Simulation summary

When the etch step (*O)3SiH + HCl(g) → (*O)3SiCl + H2(g) (HCl replacing H) on hydroxylated (101) face of α-cristobalite (SiO2) bearing 4.9 Q³ silanols per nm² (periodic slab with a lateral area of 1.63 nm²) is calculated with r2SCAN+rVV10 (remark: charges from the smooth valence density), the Bader charge of the reacting Si atom at the transition state is 3.17 e and the Bader charge of the reacting Cl atom at the transition state is -0.67 e.
When the gas-phase ion-pair formation e⁻ + InMeF(dmp) → InMeF⁻ + dmp⁺ (rearranged) + e⁻ (dmp: 3-dimethylaminopropyl) is calculated with r2SCAN-D4//ωB97X-D3(BJ) (remark: not checked against measurements), the thermochemical threshold Eth(0 K) is 6.37 eV.
When vacancy-mediated boron diffusion on the carbon sublattice in 4H-SiC (path: the lowest for long-range travel within one plane, charge +1) is calculated with HSE (remark: a rival form or path lies close; not checked against measurements), the pressure derivative of the migration barrier, dE_m/dP is 2.3 Å^3, the strain derivative of the migration barrier for biaxial strain in the (001) plane (tensile positive) is -76 meV/%, the min. dE_m/dε over orientations (uniaxial stress ∥ [100], tensile ε > 0) is -186 meV/% and the (∂Em/∂ε)_max over orientations, uniaxial stress along [100], tension positive is 148 meV/%.
We ran GGA-PBEsol on the jump of one host Cu atom into a neighboring Cu vacancy in Cu3Al [Pmmn] (2.56 Å jump with fractional vector -0.5, 0, -0.33, from the 4e Cu site to an equivalent one, with the a axis shorter than b) (remark: not checked against measurements) and found that its saddle-point energy relative to the initial state is 0.84 eV.
We ran r2SCAN+rVV10//rev-vdW-DF2 on the MoO2F2 + Si → MoO2F + SiF reaction with all species adsorbed on Mo(110) (remark: this method puts whole depositions too far uphill) and found that its energy of reaction with all species adsorbed separately is -0.52 eV.
We ran rev-vdW-DF2//r2SCAN+rVV10 on the reaction OH* + MeSO3H → O3SMe* + H2O (surface group's replacement) on hydroxylated bixbyite Y2O3(111) (3.1 bridging OH nm⁻²) (1.94 nm² slab cell) (remark: not checked against measurements; the product isn't quite the equation's) and found that its reaction energy with both reactants and products at infinite separation is -1.37 eV, its energy of reaction from isolated reactants to adsorbed products, before any product desorbs is -2.36 eV and its desorption energy of the gaseous product is 0.98 eV.
We ran r2SCAN+rVV10 on single tungsten atom on free-standing graphene with a C monovacancy under a 4% biaxial tensile strain (relaxed adsorbed position, 71 atoms per periodic cell of the sheet) and found that its work function on the side with the atom is 4.03 eV.
We ran ωB97M-V//ωB97X-D3(BJ) on the gas-phase dissociative electron attachment e⁻ + TaCl4(OEt) → TaCl3(OEt)⁻ + Cl (remark: not checked against measurements; far from the other functionals; spin-contaminated) and found that its thermochemical threshold Eth(0 K) is 2.21 eV.
When B on Hf's site in monoclinic HfO2 [P21/c] (net spin 1 μB at charge 0 and 0 μB at charge -1) is calculated with HSE (remark: it has rearranged away from the named sites; from an extrapolated curve; such barriers missed their lab check, and real ones can be far lower), the Eb (Marcus), electron capture, q = 0 is 2.34 eV.
When an O atom (bonded to 2 Ga and 1 Zn; 3.01 Å from the defect) at an O vacancy holding one H (charge -1; as H on metal; the missing O was bonded to 2 In and 1 Ga; nearest metals Zn at 1.7 Å, In at 2.0 Å, In at 2.5 Å, Zn at 3.0 Å and Ga at 3.5 Å) in a-InGaZnO4 (cooling rate 270 K/ps) is calculated with r²SCAN (remark: not checked against measurements; a learned potential made the glass; it may ionize in a larger cell; metals trap two of the electrons, and in HSE06 such forms are almost never as stable as charge +1; without the cell's charged background, about 0.2 eV higher per unit of positive charge; with the core hole its sign may differ), the initial-state chemical shift of the O 1s binding energy from its mean in the defect-free film is -0.11 eV and the ΔEB(O 1s, initial state) with respect to the same site in the defect-free cell is -0.14 eV.
We ran GGA-PBEsol on gallium replacing silicon (Ga_{Si}) in orthorhombic TiSi2 (titanium silicide) [Fddd, No. 70] (a < b < c axis setting) (remark: not checked against measurements) and found that its E_f − E_f,min for Ga sites, Ti-rich limit bounded by zero native defect formation energy is 0.00 eV, its E_f − E_f,min for Ga sites, Si-rich limit bounded by zero native defect formation energy is 1.08 eV and its E_f − E_f,min for Ga sites at mid-range chemical potentials is 0.00 eV.
We ran r2SCAN+rVV10 on one triplet O2 molecule in Si32P4O74 supercell representing PSG with Si/P = 8 (bottleneck of a single cell, ring of 9 Si + 1 P + 10 O, center 1.44 Å from nearest unperturbed host atom, min. contact O–O 2.55 Å) (remark: not checked against measurements; the glass is a bond-switching model; the search can miss sites where the gas takes an electron or reacts) and found that its activation energy for permeation, from the gas phase to the top of the easiest path through the glass is 0.71 eV, its overall diffusion barrier along the optimal minimum-energy path (MEP) through the glass, referenced to the lowest-energy site is 1.06 eV and its ZPE correction to the permeation barrier is 0.05 eV.
We ran RPBE//r2SCAN+rVV10 on the reaction CaCl2* → Ca vacancy + CaCl2(g) at a top Ca atom (originally bonded to 7 F) on CaF2(111) (1.52 nm² cell) (remark: not checked against measurements) and found that its energy required for desorption of the etch product is 4.31 eV.
When CH2CCH(ads) on Ru(10-11) is calculated with rev-vdW-DF2, the shortest C–Ru bond length between adsorbate and surface is 2.05 Å, the d_max(C-H) within the adsorbate is 1.14 Å and the maximum C-C bond length within the adsorbate is 1.44 Å.
We ran RPBE//r2SCAN+rVV10 on Ni(110) slab, initially bare, with H surface coverage of 2.9 atoms per square nanometre (lateral cell area of 0.68 nm²) (remark: its electronic state is in doubt; r2SCAN+rVV10 missed its lab check on level shifts) and found that its work function is 4.33 eV and its work function shift with respect to the unmodified surface is 0.02 eV.
We ran transition-state theory on optB88-vdW//r2SCAN+rVV10 on the reaction N-H* + HfCp(NMe2)3 → N-Hf(C5H5)(NMe2)2* + HNMe2 (HfCp(NMe2)3 = (cyclopentadienyl)tris(dimethylamido)hafnium) at a full inhibitor layer of CF3COOH (bound by CF3COOH + NH2* → C2O2F3* + NH3; 3.4 per nm²), less one molecule per cell, on amorphous Si3N4 surface with 4.3 NH2 nm⁻² and 4.3 NH nm⁻² (1.16 nm² supercell, gas pressure 10 Pa) (remark: not checked against measurements; an unconfirmed saddle; its edge-sharing tetrahedra may be unusually reactive; one patch of a glass that a learned potential made; the slab has a lower form; with estimated vibrations) and found that its log₁₀ of the net reaction rate per surface site (s⁻¹) at 150 °C, side reactions ignored is -11.0, its log₁₀ of the net reaction rate per surface site (s⁻¹) at 250 °C, side reactions ignored is -10.1 and its log₁₀ of the net reaction rate per surface site (s⁻¹) at 350 °C, side reactions ignored is -9.5.